Simulation summary

Ti3AsN [Cmcm] | r2SCAN | orbital-resolved DOS at E$_F$ for Ti 3d (eV⁻¹ per Ti atom): 0.65 | orbital-resolved DOS at E$_F$ for As 4s (eV⁻¹ per As atom): 0.007 | orbital-resolved DOS at E$_F$ for As 4p (eV⁻¹ per As atom): 0.080 | orbital-resolved DOS at E$_F$ for N 2p (eV⁻¹ per N atom): 0.046
MgNi3Ga2 [P63/mmc] | r2SCAN | orbital-resolved DOS at E$_F$ for Ni 3d (eV⁻¹ per Ni atom): 0.39 | orbital-resolved DOS at E$_F$ for Ga 4s (eV⁻¹ per Ga atom): 0.036 | orbital-resolved DOS at E$_F$ for Ga 4p (eV⁻¹ per Ga atom): 0.29
NiPd12Au6 [R-3] | r2SCAN | orbital-resolved DOS at E$_F$ for Ni 3d (eV⁻¹ per Ni atom): 0.54 | orbital-resolved DOS at E$_F$ for Pd 4d (eV⁻¹ per Pd atom): 0.91 | orbital-resolved DOS at E$_F$ for Au 5d (eV⁻¹ per Au atom): 0.18
ZrCoRhSn [F-43m] | r2SCAN | orbital-resolved DOS at E$_F$ for Zr 4d (eV⁻¹ per Zr atom): 0.28 | orbital-resolved DOS at E$_F$ for Co 3d (eV⁻¹ per Co atom): 0.087 | orbital-resolved DOS at E$_F$ for Rh 4d (eV⁻¹ per Rh atom): 0.13 | orbital-resolved DOS at E$_F$ for Sn 5s (eV⁻¹ per Sn atom): 0.005 | orbital-resolved DOS at E$_F$ for Sn 5p (eV⁻¹ per Sn atom): 0.079
orthorhombic IrNiO$_4$ [Cmmm] | r2SCAN+U | orbital-resolved DOS at E$_F$ for Ni 3d (eV⁻¹ per Ni atom): 0.059 | orbital-resolved DOS at E$_F$ for Ir 5d (eV⁻¹ per Ir atom): 0.58 | orbital-resolved DOS at E$_F$ for O 2p (eV⁻¹ per O atom): 0.21
RhIrCuSi [F-43m] | r2SCAN | orbital-resolved DOS at E$_F$ for Rh 4d (eV⁻¹ per Rh atom): 0.41 | orbital-resolved DOS at E$_F$ for Ir 5d (eV⁻¹ per Ir atom): 0.41 | orbital-resolved DOS at E$_F$ for Cu 3d (eV⁻¹ per Cu atom): 0.17 | orbital-resolved DOS at E$_F$ for Si 3p (eV⁻¹ per Si atom): 0.091
orthorhombic Pu$_2$LaLiN$_4$ [Cmcm] | r2SCAN | orbital-resolved DOS at E$_F$ for La 5d (eV⁻¹ per La atom): 0.021 | orbital-resolved DOS at E$_F$ for La 4f (eV⁻¹ per La atom): 0.004 | orbital-resolved DOS at E$_F$ for Pu 6d (eV⁻¹ per Pu atom): 0.013 | orbital-resolved DOS at E$_F$ for Pu 5f (eV⁻¹ per Pu atom): 0.11 | orbital-resolved DOS at E$_F$ for N 2p (eV⁻¹ per N atom): 0.006
orthorhombic NiTi$_2$B$_2$ [Cmmm] | r2SCAN | orbital-resolved DOS at E$_F$ for Ti 3d (eV⁻¹ per Ti atom): 0.79 | orbital-resolved DOS at E$_F$ for Ni 3d (eV⁻¹ per Ni atom): 0.74 | orbital-resolved DOS at E$_F$ for B 2p (eV⁻¹ per B atom): 0.096